First-principles data

r2SCAN+U predicts that Ba₂LaWO₆ in P2₁/c has a hole eff. mass (2° from ab-plane normal) of 2.8 m0, a hole effective mass at 2° from the a axis of 6.0 m0 and a hole effective mass along b of 7.8 m0.
r²SCAN gives Ca₄CrN₄ in P-1 a mh* along a of 2.5 m0 and a hole effective mass at 16° from the normal to the ac plane of 7.6 m0.
r²SCAN gives TlAlSn₂F₈ in P-1 an effective mass of holes at 5° to the c-axis of 0.68 m0, a hole eff. mass (5° from bc-plane normal) of 9.1 m0 and a hole effective mass at 4° from the normal to the ac plane of 15 m0.
r²SCAN predicts that zirconium dioxide in P4/n has a m* of holes parallel to the (001) plane of 1.8 m0 and a hole effective mass along the c axis of 5.8 m0.
r2SCAN+rVV10 gives ThSnCl₆ in P-31c a m* of holes parallel to the (001) plane of 1.0 m0 and a hole effective mass along the c axis of 0.65 m0.
r2SCAN+rVV10 predicts that RbK₂TlCl₄ in P2/m has a hole eff. mass (10° from ab-plane normal) of 2.2 m0, a hole effective mass at 10° from the a axis of 7.1 m0 and a hole effective mass along b of 7.1 m0.
r2SCAN+rVV10 predicts that Ag2PbAuCl6 in P-1 has a hole effective mass along a direction 15° from [10−1] of 3.3 m0, a hole effective mass at 11° from the normal to the ac plane of 7.8 m0 and a hole effective mass along a direction 9° from [101] of 17 m0.
r2SCAN+U predicts that Fe7Si4O16 in P21/c has a hole effective mass along b of 38 m0.
r2SCAN+rVV10 predicts that benzenesulfonamide in Pc has a hole effective mass along b of 0.98 m0 and a mh* along a of 6.6 m0.
r2SCAN+rVV10 gives SnSiSe₃ in P2₁/c a hole effective mass along b of 0.42 m0, an effective mass of holes at 7° to the c-axis of 1.1 m0 and a hole eff. mass (7° from bc-plane normal) of 3.5 m0.
r²SCAN predicts that copper germanium selenide in Cmc2₁ has a hole effective mass along the c axis of 0.86 m0, a hole effective mass along b of 0.99 m0 and a mh* along a of 2.3 m0. In experiments on Cu2GeSe3 (Imm2), the hole mass is 0.4 m_e.
r²SCAN gives Sr₂NbO₃N in Cmcm a hole effective mass along the c axis of 0.21 m0 and a hole effective mass along b of 0.69 m0.
r²SCAN gives LiAg2PdCl6 in P1 a hole effective mass along a direction 16° from [01−1] of 4.3 m0, a hole effective mass along a direction 9° from [10−1] of 8.4 m0 and a hole effective mass along a direction 2° from [111] of 14 m0.
r2SCAN+rVV10 predicts that C₁₅H₁₈N₂O₄ in P-1 has a hole eff. mass (9° from ab-plane normal) of 3.4 m0, a hole eff. mass (5° from bc-plane normal) of 7.0 m0 and an effective mass of holes at 10° to the b-axis of 7.9 m0.
r2SCAN+rVV10 gives BaMgS₂ in P4/nmm a m* of holes parallel to the (001) plane of 0.42 m0 and a hole effective mass along the c axis of 34 m0.
r²SCAN gives LiAgMgF4 in Imma a mh* along a of 8.8 m0, a hole effective mass along the c axis of 19 m0 and a hole effective mass along b of 42 m0.